Simulation summary

| formula | symmetry | system | functional | remark | result | experiment |
|---|---|---|---|---|---|---|
| orthorhombic platinum silicide | Pnma | (001) in-plane biaxial strain of +2%, no out-of-plane cell relaxation | GGA-PBEsol | without LO-TO splitting | top optical phonon 389 cm⁻¹ | - |
| SrTiO₃ (STO) | P4mm | fixed BaTiO₃ cell | GW (G0W0 from LDA) | - | computed band gap 3.54 eV | unstrained SrTiO3 (perovskite): band gap 3.2 eV (approximate value) |
| ZnNi₄O₅ | Immm | (001) in-plane biaxial strain of -2.25%, no out-of-plane cell relaxation | GGA-PBEsol | doubtful | mean distance to the nearest neighbour 2.030 Å; shortest distance from Ni to its first shell of neighbours 2.025 Å; longest distance from Ni to its first shell of neighbours 2.067 Å | - |
| h-boron nitride | - | at 3 GPa | HSE06@PBE | - | computed band gap 4.49 eV | BN (h-BN, P63/mmc) at ambient pressure: band gap 6.1 eV |
| HfSSe | - | sheet | MS2 | - | ionization potential 6.06 eV | - |
| TiGeSi | F222 | -3% uniaxial strain along [100] | GGA-PBEsol | - | longest distance from Si to its first shell of neighbours 2.805 Å; mean transverse strain 0.545 % | - |
| AlTlCaN₂ | Cm | - | GGA-PBEsol | doubtful | mean electron mass 0.60 electron masses | - |
| In2GaN3 | P3m1 | - | SCAN | - | computed band gap 0.23 eV | - |
| ordered Sn₀.₁₂₅Ge₀.₇₅Si₀.₁₂₅ | Cm | - | PET-OMAD-S (machine-learned potential) | - | volume 23.8 Å³ per atom | - |
| Cs2TlFeF6 | Fm-3m | - | GGA-PBE | - | lattice constant a 9.375 Å; density 5.159 g/cm³; mean distance to the nearest neighbour 2.321 Å | a = 9.222 Å (cubic elpasolite) |
| Ti₃WSi₂Ge₂ | Pm | - | GGA-PBEsol | - | volume 15.0 Å³ per atom | - |
| AgY₂KO₄ | C2/m | (010) biaxial strain, ε = -0.8% | PET-MAD-S 1.6 (machine-learned potential) | - | volume 15.0 Å³ per atom | - |
| ordered Ta₂.₅Nb₂.₅Si₃ | I4̄ | (001) biaxial strain, ε = +2.4% | LDA | - | computed band gap 0.00 eV | - |
| Ni₂CoFe₂Mn | P2/m | - | GGA-PBEsol | - | density of states within about 0.2 eV of the Fermi level 0.753 states/eV per atom; spin polarisation near the Fermi level -44.94 %; largest spin moment on one atom 3.103 μB | - |
| L10 NiCo | - | at 15 GPa | r²SCAN | - | density of states within about 0.2 eV of the Fermi level 0.675 states/eV per atom; mean Fermi velocity 4.624 10⁵ m/s; spin polarisation near the Fermi level -64.55 %; largest spin moment on one atom 1.892 μB | NiCo (Fm-3m) at ambient pressure: ordered moment 1.8 μB (for Co, neutron diffraction) |
| ordered RuGe₀.₇₅Si₀.₂₅ | R3 | - | GGA-PBEsol | - | volume 13.8 Å³ per atom | - |